Simulation summary

DFT (PBEsol) gives hexagonal Sc2GeN (#194) a density of states within about 0.2 eV of the Fermi level of 0.297 states/eV per atom, a shear modulus (Hill average) of 90.06 GPa, a Young's modulus (Hill average) of 219.7 GPa, an elastic constant C11 of 242.8 GPa, an elastic constant C12 of 69.36 GPa and an elastic constant C13 of 73.74 GPa. DFT-LDA predicts that tetragonal NbNi2Ga (#123) has a density of states within about 0.2 eV of the Fermi level of 0.644 states/eV per atom and a mean Fermi velocity of 4.778 10⁵ m/s. DFT (PBEsol) predicts that triclinic CaMgTl2BrCl5 (#1) (at p = 3 GPa) (remark: without LO-TO splitting) has a highest zone-center phonon frequency of 336 cm-1. r2SCAN meta-GGA predicts that tetragonal NaMgAsO4 (#82) has a mean lattice thermal conductivity at 300 K of 3.988 W/(m K), a lattice thermal conductivity across the c axis at 300 K of 4.375 W/(m K), a lattice thermal conductivity along the c axis at 300 K of 3.213 W/(m K) and a mean lattice thermal conductivity at 300 K with a single isotope of each element of 3.992 W/(m K). PET-OMAD-S (machine-learned potential) gives AuSbAs (P3m1) a volume of 21.5 Å³/atom. HSE06+D3(BJ) predicts that Al2TeSe (R3m) (on the lattice of Ga2TeSe) has a calculated band gap of 1.51 eV. r2SCAN meta-GGA gives zinc-blende MgSe a volume of 26.2 Å³/atom. r2SCAN meta-GGA gives rhombohedral ZrV2N3 (#155) (in the ZrNb2N3 lattice) a net magnetic moment of 0.17 μB/atom. MS2 predicts that monoclinic AlGa3P2Bi2 (#5) (remark: doubtful: it includes the strain energy of another functional's geometry) has an energy of mixing from Al2PBi and Ga2PBi in the I-42d structure of 1.605 meV/atom. vdW-DF3-opt1 gives cubic Cs2ZnGeCl6 (#225) a volume of 26.3 Å³/atom. HSE06+BSE predicts that SiHF3 (Cmc21) (at 3 GPa) has a binding energy of the lowest direct exciton of 2.696 eV, an energy of the lowest bright exciton of 7.638 eV and a refractive index at 589 nm with excitons of 1.489. DFT (PBEsol) gives rhombohedral Be3CdSeTe3 (#160) (in the Be3ZnSeTe3 lattice) (remark: doubtful) a static dielectric constant of 9.8. DFT (PBEsol) predicts that orthorhombic Ti3GaC (#63) has a density of states within about 0.2 eV of the Fermi level of 0.680 states/eV per atom, a shear modulus (Hill average) of 111.6 GPa, a Young's modulus (Hill average) of 270.9 GPa, a Poisson's ratio (Hill average) of 0.214, a longitudinal speed of sound in a polycrystal of 7.504 km/s and a transverse speed of sound in a polycrystal of 4.527 km/s. HSE06 hybrid DFT gives MgCd2Zn4O7 (Cm) (-1% biaxial strain in the (001) plane) (remark: without LO-TO splitting) a highest zone-center phonon frequency of 562 cm-1. optB88-vdW gives rhombohedral SnMoS4 (#160) a formation energy of -0.50 eV/atom. HSE06 hybrid DFT gives monoclinic Ti2NbV2Fe (#12) ((100) plane strained biaxially by -1.5%) an energy relative to the unstrained cell of 6.336 meV/atom and a mean in-plane stress, positive in tension of -4.602 GPa.